First-principles data

## rock salt AlN with Mg on 12.5% of the cation sites and Ge on 12.5% of the cation sites, stress-free, one quasi-random Al36Mg6Ge6N48 cell
r²SCAN+rVV10 results
remark: not checked against measurements
cell parameter a: 4.081 angstrom

## zinc blende AlN with Be on 16.7% of the cation sites and Ge on 16.7% of the cation sites, stress-free, one quasi-random Al32Be8Ge8N48 cell
PBEsol results
remark: not checked against measurements
cell parameter a: 4.325 angstrom

## rock salt Zn0.67Mg0.33O with uncompensated vacancies on 4.17% of the O sites, stress-free, one quasi-random Zn32Mg16O46 cell
LDA results
remark: not checked against measurements
cell parameter a: 4.189 angstrom

## polar orthorhombic (Pca21) Hf0.75Zr0.25O2 with Al on 6.25% of the cation sites and compensating vacancies on 1.56% of the O sites, stress-free, one quasi-random Hf23Zr7Al2O63 cell
HSE06 results
remark: not checked against measurements
cell parameter a: 5.249 angstrom
lattice constant b: 5.018 angstrom
lattice constant c: 5.053 angstrom

## GaN, layered hexagonal, buckling suppressed by constraint, cation-site dopants Li (12.5%) and Ta (12.5%), relaxed lattice parameters and positions (zero stress), one Ga36Li6Ta6N48 SQS, no configurational averaging
r2SCAN results
remark: not checked against measurements
cell parameter a: 3.355 angstrom
lattice constant c: 4.668 angstrom

## rock-salt MgO with 1 Hf in place of Mg and 1 vacant Mg site in a 16 f.u. cell, lowest-energy config. found, stress = 0, SG I4/mmm, pseudocubic a ≤ b ≤ c
LDA results
remark: not checked against measurements
lattice parameter along the a axis: 4.186 angstrom
lattice parameter b: 4.186 angstrom
lattice parameter c: 4.223 angstrom
cell volume divided by the number of formula units: 18.50 Å³

## Pca21 ZrO2 with N replacing 1.56% of the anions and Cl replacing 1.56% of the anions, no external stress, supercell composition Zr32O62NCl
r2SCAN results
remark: not checked against measurements
cell parameter a: 5.304 angstrom
lattice constant b: 5.090 angstrom
lattice constant c: 5.115 angstrom

## Ruddlesden-Popper Sr4Ti3O10 with 1 Pb for Sr in 2 formula units, stress-free, space group P1, the ideal Ruddlesden-Popper cell's axes a ≤ b
r²SCAN+rVV10 results
remark: not checked against measurements
lattice parameter along the a axis: 3.892 angstrom
lattice parameter b: 3.901 angstrom
lattice parameter c: 28.169 angstrom
cell volume divided by the number of formula units: 213.82 Å³
mean angle subtended at a shared anion by adjacent octahedral cations: 176.1 degrees
maximum angular distortion of the unit cell from 90°: 0.5 degrees

## polar orthorhombic (Pca21) HfO2 with La on 3.12% of the cation sites and P on 3.12% of the cation sites, stress-free, one quasi-random Hf30LaPO64 cell
PBEsol results
remark: not checked against measurements
cell parameter a: 5.248 angstrom
lattice constant b: 5.033 angstrom
lattice constant c: 5.080 angstrom

## sphalerite-structure Al0.67Sc0.33N:(Zn,Hf) with 2.08 at.% Zn and 2.08 at.% Hf relative to all cations, relaxed lattice parameters and positions (zero stress), one Al30Sc16HfZnN48 SQS, no configurational averaging
PBEsol results
remark: not checked against measurements
cell parameter a: 4.548 angstrom

## layered hexagonal (held flat) AlN with Ca on 16.7% of the cation sites and Zr on 16.7% of the cation sites, clamped to the wurtzite phase's (0001) plane at +2% biaxial strain, one quasi-random Al32Ca8Zr8N48 cell
PBEsol results
remark: not checked against measurements
cell parameter a: 3.376 angstrom
lattice constant c: 4.538 angstrom

## Al3Ir [P6_3/mmc, #194], Na3As-type
PBEsol results
unit-cell edge length a: 4.269 angstrom
lattice parameter c: 7.735 angstrom
measured: c = 7.756 Å (Na3As type)